Computed values

Crystal, Symmetry, Functional, Remark, Result
monoclinic Ba2Bi2O2S3, "C2/m, no. 12", HSE06 with spin–orbit coupling, -, undoped carriers of each sign (900 K) 2e+15 per cm³
stannite Cu2CdGeSe4, "I-42m, no. 121", r2SCAN with spin–orbit coupling, "The undoped crystal's own electrons and holes change the coefficient by 10 μV/K or more up to 10¹⁹ per cm³ at 300 K, up to 10¹⁹ at 600 K and up to 10²⁰ at 900 K, and the second set's often at heavier doping and lower temperature too. Those values, of which some even have their sign reversed, hang on the gap, and on giving electrons and holes the same relaxation time. r2SCAN usually makes a gap too narrow. HSE06 gives these bands a gap of 0.82 eV", undoped carriers of each sign (300 K) 2.4e+17 per cm³; undoped carriers of each sign (600 K) 2.5e+18 per cm³; undoped carriers of each sign (900 K) 9e+18 per cm³
trigonal Ca2In2S5, "P-3m1, no. 164", HSE06 with spin–orbit coupling, -, undoped carriers of each sign (900 K) 1.8e+15 per cm³
hexagonal La3TiP5, "P63/mcm, no. 193", r2SCAN with spin–orbit coupling, "The undoped crystal's own electrons and holes change the coefficient by 10 μV/K or more up to 10²¹ per cm³ at 300 K, up to 10²¹ at 600 K and up to 10²¹ at 900 K, and the second set's often at heavier doping and lower temperature too. Those values hang on the overlap, and on giving electrons and holes the same relaxation time. r2SCAN can close a real gap. HSE06 gives these bands no gap", undoped carriers of each sign (300 K) 1.8e+21 per cm³; undoped carriers of each sign (600 K) 1.9e+21 per cm³; undoped carriers of each sign (900 K) 2e+21 per cm³
trigonal ordered W0.5Mo0.5Se2, "P-3m1, no. 164", HSE06 with spin–orbit coupling, -, undoped carriers of each sign (900 K) 6.2e+16 per cm³
tetragonal AgHg2AlSe4, "I-42m, no. 121", HSE06 with spin–orbit coupling, -, undoped carriers of each sign (600 K) 2.5e+15 per cm³; undoped carriers of each sign (900 K) 1.1e+17 per cm³
ScNbS4, C2/m, HSE06 with spin–orbit coupling, -, undoped carriers of each sign (300 K) 3.6e+16 per cm³; undoped carriers of each sign (600 K) 2.9e+18 per cm³; undoped carriers of each sign (900 K) 1.8e+19 per cm³
monoclinic AgRhS2, "P21/m, no. 11", HSE06 with spin–orbit coupling, -, undoped carriers of each sign (900 K) 1.5e+16 per cm³